DFT results

Compound & Symmetry & Method & Resistivity at 300 K [μΩ cm] \\
\hline
Zr3TiN4 & Cmmm & PBEsol & 16.0 \\